According to r²SCAN+rVV10, one Ag adatom on the Ru(0001) surface biaxially compressed by 1.5% (remark: the program warned about an electronic state) has a distance to the nearest Ru atom (at the easiest hop's saddle) of 2.66 Å, a height above the clean surface's outermost atom (at the easiest hop's saddle) of 2.27 Å, a Bader charge (at the easiest hop's saddle) of 0.06 e and a magnitude of its Hirshfeld spin moment (at the easiest hop's saddle) of 0.00 μB.